the reaction O2* → 2 O* on Rh(111) precovered with 1.9 acac per nm², 1.57 nm² cell, acac: acetylacetonate; r2SCAN+rVV10//rev-vdW-DF2 (remark: the same calculation in rev-vdW-DF2 missed its lab check on clean surfaces' barriers; the slab's lower magnetic state isn't used; the clean surface's value is doubtful; the clean surface's cell may differ in width); coverage-induced shift of the transition-state energy from its clean-surface value, both relative to the gas phase -0.08 eV
gaseous SeH(SiH3), name: hydrido(silyl)selenium; ωB97M-V//ωB97X-D3(BJ); Se 4p character of the orbital vacated on vertical ionization 92 %; H 1s character of the orbital vacated on vertical ionization 7 %; rms radius of the hole orbital for vertical ionization 1.6 Å
conversion of Ti(CH₃CH(CH₂)CH₃)(CH₃)Cl₂* + H* to Ti(CH₃)Cl₂* + CH₃CH(CH₃)CH₃* over the Al-terminated (110) surface of Al₃Ti; r2SCAN+rVV10//rev-vdW-DF2 (remark: the same calculation in rev-vdW-DF2 missed its lab check); activation energy relative to the separately adsorbed reactants 0.87 eV
the gas-phase oxidative addition Ru(CH3)Cp(CO) + SiH4 → RuH(SiH3)(CH3)Cp(CO); collision theory for hard spheres 5 Å across (remark: not checked against measurements; no saddle was found, and the real rate may be far lower; may be far slower at low pressure); decadic logarithm of an upper limit on the reaction rate constant in cm³ per molecule per second at 100 °C in the high-pressure limit -9.4; decadic logarithm of an upper limit on the reaction rate constant in cm³ per molecule per second at 200 °C in the high-pressure limit -9.3; decadic logarithm of an upper limit on the reaction rate constant in cm³ per molecule per second at 300 °C in the high-pressure limit -9.3; decadic logarithm of an upper limit on the reaction rate constant in cm³ per molecule per second at 400 °C in the high-pressure limit -9.3
GaAs (F-43m) with Cd on 3.7% of the Ga sites (8.1×10²⁰ cm⁻³), periodic array of neutral dopants, at the undoped r2SCAN lattice, no spin-orbit coupling; LAK on r2SCAN geometries (remark: not checked against measurements); doping-induced shift of the lowest sublevel of the split valence band edge -0.498 eV; weight of the lowest split VBM level in the spectral function 12 %; doping-induced shift of the second-lowest sublevel of the split valence band edge 0.164 eV; spectral weight (SW) of the second lowest of the levels split from the top of the valence band 86 %
single Ga adatom on a free-standing pristine 1T-SnS₂ monolayer; RPBE on r2SCAN+rVV10 geometries (remark: not checked against measurements; a trap on the path costs more to leave); permeation barrier across the sheet, referenced to the landing site 2.96 eV
an extra Cu atom in amorphous Si2N2O, charge -1, mean over cells' lowest sites; r2SCAN (remark: this method missed its lab check; a learned potential made the glass; the guest binds to a flaw of the glass in some cells); shortest Cu–X distance (X = any atom) 1.88 Å
MoSi₂ (molybdenum silicide) (I4/mmm), randomly distributed substitutional Ge on Si sites, 12.2 per 100 lattice sites, or 18% of the Si sites; PBEsol; electronic density of states at the Fermi energy, N(EF) 0.089 states/(eV atom)
amorphous InGaZnO4 of low density (4.75 g/cm³), metal atom (of those within 4 Å) whose 1s level changes most at interstitial H (charge +1); HSE06 on r2SCAN geometries (remark: such values missed their lab check; a learned potential made the glass; some sites include a lasting rearrangement of the glass); absolute ⁷¹Ga C_Q (mean of 10 sites where that metal is Ga) 21.2 MHz; lower end of the range of unsigned ⁷¹Ga quadrupole couplings C_Q at 10 such gallium sites 13.8 MHz; magnitude of the strongest ⁷¹Ga NMR quadrupolar coupling C_Q among 10 such Ga sites 28.5 MHz; 1σ site-to-site scatter of the unsigned ⁷¹Ga quadrupole coupling C_Q (e²qQ/h) for 10 sites where the atom in question is Ga 4.7 MHz
clean m-ZrO₂(1̄11), ligand transfer O* + SO2Cl2 → O-SO2Cl* + Cl*, which hands Cl to a top Zr atom (originally bonded to 6 O), 1.33 nm² cell; HSE06-D3(BJ)//r2SCAN+rVV10 (remark: not checked against measurements); intrinsic activation energy (relative to the adsorbed reactant) 0.59 eV; ΔETS (relative to the separated reactants) -0.41 eV; activation barrier in the reverse direction 3.22 eV; overall barrier (largest rise from any state to a later one) 0.59 eV
InF₃(011̄2), reaction In* + 3 F* + 3 SiBr4(g) → In vacancy + InBr3(g) + 3 SiFBr3(g) at a top In atom (originally bonded to 6 F), 1.17 nm² cell; ωB97M-V//r2SCAN+rVV10 (remark: r2SCAN+rVV10 missed its lab check on which materials etch); overall reaction energy, normalised to the number of atoms removed 0.73 eV
free-standing α-Al₂O₃(101̄0) slab (corundum, R3̄c) with 8 cation layers, indexed on a 4.8 × 4.8 × 13.0 Å cell, 2×1 cell, bare, doped with 1 Y for Al per 123 Å² cell, dopants in the middle layers; PBEsol on r2SCAN+rVV10 geometries (remark: not checked against measurements); solution energy (taking up bixbyite Y2O3 and giving off corundum) 1.492 eV per Y; magnitude of the change in the vacuum-level step ΔE_vac due to doping 0.03 eV
an O vacancy near the interface of amorphous HfO2 on amorphous Al2O3, 0.9 Å into the amorphous HfO2 from interface 1, total charge +2, reaction: H in the O vacancy + H on a nearby anion → the vacancy + H2; HSE06 + transition-state theory with a kT/h prefactor (remark: one path at one site in one model; may include a change elsewhere in the stack; not checked against measurements); log10 kf (kf in s⁻¹, ZPE-corrected) at 125 °C -1.7; log10 kf (kf in s⁻¹, ZPE-corrected) at 400 °C 4.5
gas-phase dissociative ionization e⁻ + Al(EtCp)Me → AlMe + EtCp⁺ + 2 e⁻; r2SCAN-D4//ωB97X-D3(BJ) (remark: not checked against measurements; a ground state's spin is unsure); thermochemical threshold Eth(0 K) 9.91 eV
amorphous Ga-Zn oxide (Ga:Zn = 1:5), O atom (bonded to 4 Zn; 3.02 Å from the defect) at interstitial H (charge -1; as H on metal; nearest metals Zn at 1.7 Å, Zn at 1.8 Å, Zn at 2.6 Å, Zn at 3.3 Å and Zn at 3.3 Å); HSE06 on r2SCAN geometries (remark: such values missed their lab check; a learned potential made the glass; usually not the lowest form at this charge); ¹⁷O quadrupolar coupling constant C_Q 1.97 MHz
YPd2Si2 (I4/mmm); PBEsol (remark: not checked against measurements); spin-summed Fermi surface area 27.9 Å⁻²; average Fermi velocity 6.59 ×10⁵ m/s; electronic density of states at the Fermi energy, N(EF) 0.459 states/(eV atom)